First-principles data

AgPS3 (Immm) was studied in DFT (PBEsol) (remark: without LO-TO splitting), where its highest optical phonon frequency at Γ equals 616 cm-1. monoclinic Na2H2ClF3 (No. 6) was studied in DFT (PBEsol), where its electron effective mass equals 0.54 m₀. Within HSE12s, hexagonal Re3SnGe2 (No. 191) (lattice parameters set to Mn3SnGe2 values) (remark: doubtful: it relaxed to a cell whose proportions differ from the given one's by over 8%; without LO-TO splitting) is found to have a highest optical phonon frequency at Γ of 187 cm-1. trigonal MgZn2Se3 (No. 156) was studied in DFT (PBEsol), where its polarization-averaged long-wavelength refractive index equals 2.544. Within DFT (PBEsol), cubic RuPdZn2 (No. 225) is found to have an elastic Debye temperature θ_D of 381.1 K. In2Al5As4Bi3 (R3m) (+1.6% uniaxial strain along [1-100], other dimensions held) was studied in DFT (r2SCAN), where its ΔE vs. the undeformed cell equals 2.139 meV atom⁻¹ and its uniaxial stress σ (positive in tension) equals 1.495 GPa. Within SevenNet-0 (machine-learned potential), chalcopyrite MgGeP2 (biaxial ε_∥ = -2%, (100) plane) is found to have a lowest ω_opt(Γ) (< 0 if imaginary) of 94.25 cm-1. trigonal RuIr2Ag (No. 156) was studied in PBEsol+SOC, where its theoretical band gap equals 0.00 eV. tetragonal ordered NaAgCl1.5Br0.5 (No. 123) was studied in PET-MAD-S 1.6 (machine-learned potential), where its cell volume per atom equals 22.7 Å³/atom. Within vdW-DF-cx, monoclinic Cu2Te2S (No. 12) (biaxial ε_∥ = +3%, (001) plane) is found to have a cell volume per atom of 22.6 Å³/atom. monoclinic ordered Hf0.2Ti0.8S2 (No. 12) (biaxial ε_∥ = -0.8%, (001) plane) was studied in PBEsol0, where its theoretical direct gap E_g,dir equals 1.465 eV. Within DFT (r2SCAN), hexagonal CaAg3Zn2 (No. 191) is found to have a product of resistivity and electron mean free path along the c direction of 8.196 10⁻¹⁶ Ω m². BSi2As (I-42d) was studied in MACE-MPA-0 (machine-learned potential), where its cell volume per atom equals 16.1 Å³/atom. Within hybrid DFT (HSE06), HP-Bi2O3 is found to have a theoretical band gap of 2.73 eV. Experiment gives Bi2O3 (α, monoclinic, P21/c) a band gap of 2.8 eV. Within hybrid DFT (HSE06), CdTl4Sb4Se (R3m) is found to have a heat of formation of -0.05 eV atom⁻¹. Within DFT-LDA, tetragonal Ba2CoAuN (No. 123) (P = 1.5 GPa) is found to have a theoretical band gap of 0.00 eV.